the gas-phase reaction PtO2 → Pt + O2 by ωB97M(2)//PBE0-D3(BJ) (remark: not checked against measurements; spin-orbit coupling is treated only roughly; a ground state's spin is unsure) → ΔH_r(T = 298 K) 360.1 kJ/mol
elementary step CH2CH2CH2C* + * → CHCH2CH2C* + H* on Ru(0001) by harmonic transition-state theory on optB88-vdW//rev-vdW-DF2 (remark: the same calculation in rev-vdW-DF2 missed its lab check on barriers) → base-10 logarithm of the forward reaction rate constant in s⁻¹ at 200 °C 9.5, base-10 logarithm of the forward reaction rate constant in s⁻¹ at 300 °C 10.1, base-10 logarithm of the forward reaction rate constant in s⁻¹ at 400 °C 10.6, log10 of the site-normalized backward rate constant in s⁻¹ at unit coverages, 300 °C 7.5
H-covered 4H-SiC(0001) with bilayer steps, apart from the reacting sites, reaction SiCl2(g) → SiCl2* (addition to dangling bonds; the Si atom bridges the two sites) at an atom of a step's edge and the lower terrace's nearest (bare C and bare Si), A = 2.62 nm² per surface cell by r2SCAN+rVV10 (remark: this method missed its lab check on barriers; no saddle was found) → activation energy relative to the initial point of the path 0.00 eV
first-order saddle point on the gas-phase potential energy surface for SiCl(CH3)3 + Si(OH)(CH3)(OSiH3)2 → Si(CH3)(OSiH3)2(OSi(CH3)3) + HCl, singlet path; second reactant: a molecular model of a silanol beside a methyl; surface modeled: a low-k organosilicate by ωB97X-D3(BJ) → imaginary frequency magnitude 156 1/cm, net charge of the first reactant fragment from Hirshfeld population analysis -0.15 e
β-Si3N4(0001) with 6.0 OH and 6.0 NH per nm², after replacing 2.0 OH per nm² by F, 1.50 nm² cell by HSE06//r2SCAN+rVV10 (remark: the starting surface has a lower form) → change in the vacuum level from the unmodified surface, with potentials aligned deep in the slab -0.13 eV
the gas-phase reaction HfCl4 + cyclo[OSiH2OSiH2OSiH2OSiH2] → Hf(OSiH2OSiH2OSiH2OSiH2Cl)Cl3, second reactant: a molecular model of a siloxane ring of four Si; surface modeled: silica by PBE0-D3(BJ)//ωB97X-D3(BJ) (remark: not checked against measurements; another of the model's groups binds in the highest saddle, which may lie too low) → 298 K activation enthalpy for the singlet channel measured from the separated-reactant asymptote 26.3 kJ/mol
AsH3 adsorbed on Ge(100)-(2×1), with one Cl on each dimer atom, coverage 0.78 per nm², intact by r2SCAN+rVV10 → shortest non-bonded adsorbate As to surface Cl distance 3.61 angstrom, maximum change in As–H bond length upon adsorption -0.001 angstrom
wurtzite AlN in which Zn replaces 18.8% of the cations and 6.25% of the N sites are left vacant for charge compensation, stress-free, single Al39Zn9N45 special quasirandom structure, lowest-barrier path found without constraints for polarization reversal in 48 formula units by HSE06 on r2SCAN+rVV10 geometries (remark: not checked against measurements) → ΔE_sw (switching barrier) 71.1 meV per formula unit
amorphous SiO2 surface with an OH density of 4.1 nm⁻², inhibitor layer of benzotriazole (bound by benzotriazole + OH* → C6H4N3* + H2O), A = 1.45 nm² per cell by ωB97M-V//r2SCAN+rVV10 (remark: r2SCAN+rVV10 missed its lab check on layers' densities and losses; one patch of a glass that a learned potential made; the full layer is unfavourable at 200 °C and 100 Pa; the slab has a lower form) → full-layer coverage, until sites run out or further molecules gain over 0.6 eV less than the first 2.8 molecules per nm²
the gas-phase reaction GaH2(NCO) → GaH + HNCO by ωB97M(2)//PBE0-D3(BJ) (remark: not checked against measurements) → single-step enthalpy barrier at 298 K 256.2 kJ/mol
a-In–Ga–Zn–O with cation ratio In:Ga:Zn = 1:1:4, Ga atom (bonded to 4 O at 1.80 to 1.85 Å), sample 1, generated by quenching, no defect introduced by HSE06 on r2SCAN geometries (remark: such values missed their lab check; a learned potential made the glass) → ⁷¹Ga quadrupole coupling constant (C_Q) -15.2 MHz
the reaction CH3CCH2* → CH3CCH* + H* on Ni/Si-terminated NiSi(111) by harmonic transition-state theory on rev-vdW-DF2 (remark: this method missed its lab check on barriers) → base-10 logarithm of the forward reaction rate constant in s⁻¹ at 200 °C 0.4, base-10 logarithm of the forward reaction rate constant in s⁻¹ at 300 °C 2.7, base-10 logarithm of the forward reaction rate constant in s⁻¹ at 400 °C 4.3, log10 of the site-normalized backward rate constant in s⁻¹ at unit coverages, 300 °C 3.0
two-atom system of uncharged Rh and Ag in free space, ΔE = E_pair − ΣE_atom, lowest electronic state identified by scalar-relativistic PBE0 (remark: not checked against measurements) → interaction energy at a separation of 0.8 Å 572.8 eV, interaction energy at a separation of 0.9 Å 344.0 eV, interaction energy at a separation of 1 Å 215.1 eV, interaction energy at a separation of 1.1 Å 138.5 eV, interaction energy at a separation of 1.2 Å 89.84 eV, interaction energy at a separation of 1.3 Å 58.13 eV
gallium zinc oxide (amorphous, 1 Ga per 1 Zn), Ga atom (with a share of the trapped electrons; neighbours O at 1.80, 1.88 and 1.90 Å; nearest metal Zn at 2.56 Å; 1.65 Å from the defect) at an O vacancy (charge 0; the missing O was bonded to 1 Ga and 3 Zn; nearest metals Zn at 1.5 Å, Ga at 1.7 Å, Zn at 1.8 Å, Zn at 2.5 Å and Ga at 3.3 Å) by r2SCAN (remark: not checked against measurements; a learned potential made the glass; with the core hole its sign may differ) → Ga 1s BE shift (initial state only) vs. mean Ga BE of the defect-free film -0.10 eV, change in the atom's initial-state Ga 1s binding energy on introducing the defect 0.11 eV
tantalum disilicide (TaSi2) (P6222), Zn on the Si site (Zn(Si)) by r2SCAN (remark: not checked against measurements) → E_sol(Zn), μ_Zn = E_bulk(Zn), μ_Si = E_bulk(Si) 0.62 eV
the gas-phase reaction GeH3(OtBu) → GeH3 + OtBu by a collision-limit estimate on PBE0-D3(BJ) (remark: not checked against measurements) → log10 of an upper bound on the high-pressure rate constant in s⁻¹ at 200 °C -19.6, log10 of an upper bound on the high-pressure rate constant in s⁻¹ at 300 °C -13.0, log10 of an upper bound on the high-pressure rate constant in s⁻¹ at 400 °C -8.3